First-principles data

Task: estimate the r2SCAN result for a random alloy of TixV1−xO2 (x = 0.625) (space group No. 61).
Answer: V/N 10.6 A^3/atom

Task: estimate the r2SCAN+rVV10 with HSE06 band edges result for sulfur substituting for fluorine in C17H10AgF5N4O2 (space group No. 2) (site 2i at 0.39 0.67 0.2).
Answer: number of unpaired electrons (q = +1) 0.00, number of unpaired electrons (q = 0) 1 and number of unpaired electrons (q = -1) 0.00